Simulation summary

An isolated sheet of Bi3SbTe6 (+2% equibiaxial in-plane strain) was studied in HSE06@PBE, where its ionization potential (IP) equals 5.5 eV. Nb3WO8 (C2/m) (-0.75% strain applied along the [010] axis) was studied in GGA-PBE (remark: doubtful: the average over energy may be far from the value at the Fermi level itself, and can even change the other way), where its density of states within about 0.4 eV of the Fermi energy equals 0.450 states/eV per atom. Within MACE-MPA-0 (machine-learned potential), Au4Zn (R-3m) (-2.4% (0001) biaxial strain) is found to have an E_strain of 8.019 meV/atom and a half-trace of the in-plane stress tensor (compression negative) of -3.238 GPa. Within PW91, PbFCl-type LaOI is found to have a conduction-band effective mass of 1.07 m_0. A sheet of WO2 was studied in revPBE, where its conduction band minimum below the vacuum level equals 4.9 eV. SrLuAl4Ge4 (P2/m) was studied in PET-MAD-S 1.6 (machine-learned potential), where its ΔH_f equals -0.4 eV atom⁻¹. Within MACE-MPA-0 (machine-learned potential), SnSi3O8 (R3m) is found to have an average volume per atom of 20 A^3/atom. Within AM05, PdNiGeSi (Pmm2) (remark: doubtful: it includes the strain energy of another functional's geometry) is found to have a ΔH_f of -0.4 eV atom⁻¹. ordered In0.5Ga0.5As0.5Sb0.5 (Pm) (with the lattice vectors of InGaPSb) was studied in GGA-PBEsol, where its average nearest-neighbor distance equals 2.521 Å and its mean distance between the arsenic site and the 4 closest atoms equals 2.535 Å. Within SCAN, CuGaBr4 (C2/m) (remark: doubtful) is found to have a directional harmonic mean hole mass ⟨1/m_h*⟩⁻¹ of 1.629 m_0. CO2 (P3221) was studied in GGA-PBEsol, where its computed electronic band gap equals 6.1 eV. IrCo2 (I4/mcm) was studied in DFT-LDA, where its density of states within about 0.4 eV of the Fermi energy equals 1.402 states/eV per atom, its spin polarization around the Fermi energy equals -35.09 % and its largest atomic spin magnetic moment equals 1.731 μ_B. cubic perovskite PbTiO3 was studied in revTPSS, where its computed smallest direct gap equals 1.661 eV. rock salt InP (Fm-3m) was studied in GGA-PBE, where its computed electronic band gap equals 0.0 eV. In experiments on InP (cubic (-43m), F-43m), the band gap is 1.35 eV. An isolated sheet of ordered W0.5Mo0.5Se0.5STe0.5 was studied in HSE06@PBE (remark: doubtful), where its ionization potential (IP) equals 6.2 eV. Al3P2As (P3m1) (-1.5% uniaxial strain along [0001]) was studied in SevenNet-0 (machine-learned potential), where its E_strain equals 1.800 meV/atom and its applied uniaxial stress (σ > 0 for tension) equals -1.750 GPa.